NaYMnWO6 in P21; r²SCAN+U; density: 6.24 g/cm³; energy above competing phases: -14 meV/atom
Fe6Co in R-3m; r²SCAN; formation energy: -0.07 eV per atom
XA-type Fe2CoSi(210) surface; r²SCAN; surface energy: 2.51 J/m²
KCuO2 in Cmcm; r²SCAN; calculated band gap: 1.27 eV
Ti2VO4 in Fdd2; HSE; Young's modulus in HSE06: 230 GPa; shear modulus: 89 GPa; bulk modulus: 180 GPa; shear modulus of the softest plane and direction: 57.6 GPa
Y2S3 in C2/m; r²SCAN; bulk modulus: 51 GPa
Fe3Pt4Al(112) surface in P4/mmm; r²SCAN; surface energy: 1.69 J/m²
Sc3RhO6(11-23) surface in R-3; r²SCAN (remark: may be polar); surface energy: 1.63 J/m²
MgAl2S4 in I-4; r²SCAN+rVV10; bulk modulus: 46 GPa
monoclinic Ba2CoSi2O7, double counting: following, bands: pbesol, kelvin: 300; PBEsol+DMFT at 300 K; magnetic ions' share of the states at the poorer edge of the gap by DMFT, taken as 0 if there is no gap or a wide band sets it: 78 %
chalcopyrite LiInTe2; HSE; calculated band gap: 2.29 eV; vs lab value: band gap 1.46 eV (chalcopyrite)
BaCdPF in P4/nmm, wavelength: 589; HSE06 with independent particles; electronic permittivity by independent particles on HSE06's bands: 6.53